First-principles data

When Cu2IrBa in R3m is calculated with DFT (r2SCAN), the volume-specific absorption cross-section σ_abs/V of a small sphere in H₂O (400–700 nm) is 16 μm²/μm³ and the volume-specific absorption cross-section σ_abs/V of a small sphere in H₂O (700–1350 nm) is 4.9 μm²/μm³.
When Cu2YSr in P4/mmm is calculated with DFT (r2SCAN), the mean Bader charge on strontium atoms is 1.22 e, the mean Bader charge on yttrium atoms is 1.51 e and the mean Bader charge on copper atoms is -1.36 e.
When Ca5Sn2N6 in C2/m is calculated with DFT (r2SCAN), the electron DOS effective mass is 0.31 mₑ, the conduction band effective density of states N_c at room temperature is 4.3e+18 cm^-3, the CB1–CB2 separation is 0.99 eV, the hole effective mass is 3.3 mₑ, the density-of-states mass m_d* for holes is 5.0 mₑ and the N_v at room temperature is 2.8e+20 cm^-3.
We ran DFT (r2SCAN) on ZrPTe in Immm and found that its electric field gradient V_zz at Te is 14.1 ×10²¹ V/m² and its asymmetry parameter of the electric field gradient at Te is 0.05.